According to G0W0 from r²SCAN (with r²SCAN's spin-orbit coupling added), Pb3ZnNb2O9 [Cm] has a calculated lowest direct energy gap at the G0W0 level including spin–orbit interaction of 3.98 eV and a calculated G₀W₀+SOC gap difference E_g(direct) − E_g(fundamental) of 0.23 eV. At the DD-r²SCANH with spin-orbit coupling level, Ga3AlSb4 [P-43m] shows a calculated band gap E_g of 0.80 eV. According to r²SCAN's bands fitted to HSE06's (with spin-orbit coupling), AsInSe [Pnma] has a band-gap energy of the bands employed, from HSE06 with spin-orbit coupling (SOC) of 1.22 eV. According to r²SCAN+U, ScV2O4 [I41/amd] has a bulk modulus B_0 of 185 GPa. According to GGA-PBEsol, the (30-31) facet of Ni3Sn-type InTi3 has a surface energy γ of 1.92 J m⁻². At the HSE level, In2Te2Se [Cc] shows a calculated band gap E_g of 1.78 eV. At the r²SCANh level, calcite-type scandium borate shows a static dielectric constant of 12.3. According to HSE, gallium vanadate (GaVO4) [Cmcm] has a HSE06 BTE lattice thermal conductivity κ_L in the best-conducting direction at 300 K of 13.83 W/(m·K). At the r²SCAN level, rock salt scandium arsenide [Fm-3m] shows a phonon-limited resistivity at 300 K along the most conductive direction (r2SCAN, with any spin-orbit correction) of 18.03 uOhm cm. According to Boltzmann equation in PET-MAD, on a structure that the potential relaxed and DFT didn't, InLuO3 [P63cm] (temperature: 300) has an average lattice thermal conductivity at 300 K from the Boltzmann transport equation with a machine-learned potential of 8.41 W/(m·K), a lattice thermal conductivity along the most conductive direction at 300 K from the Boltzmann transport equation with a machine-learned potential of 10.22 W/(m·K), a min. principal κ_L (300 K, BTE, MLIP) of 7.51 W/(m·K), a ratio of largest to smallest principal lattice thermal conductivity at 300 K from the phonon Boltzmann equation with a machine-learnt potential of 1.36, a Tr(κ_L)/3 of the isotope-pure crystal at 300 K from the phonon Boltzmann equation with an ML interatomic potential of 8.50 W/(m·K) and an average phonon linewidth as a percentage of frequency at 300 K from a BTE calculation with a machine learning potential (MLP) of 2.10 %. At the r²SCAN level, ScSe2 [C2/m] shows an average volume per atom of 24.5 Å³/atom. At the HSE level, Rb2Sn2S3 [P21/c] shows a calculated smallest valence-to-conduction band separation at the same k-point of 2.70 eV. At the r²SCAN, at 300 K with vibrations level, Ca2HfO4 [Pbca] shows an equilibrium volume at 300 K (r2SCAN + phonons) of 13.89 Å³/atom. At the r²SCAN's bands fitted to HSE06's (with spin-orbit coupling) level, RbSb [P212121] (temperature: 600, bands: hse06, doping: 19) shows a bandgap of the input band structure (HSE06 with spin-orbit coupling, negative if the bands overlap) of 1.04 eV. At the r²SCAN, Reuss's bound at 300 K level, AlLa2Ni4Si3 [P-4m2] shows a r2SCAN Reuss-averaged bulk modulus at 300 K of 119.2 GPa. At the r²SCAN level, K2Te3O7 [P-1] shows an average volume per atom of 19.0 Å³/atom.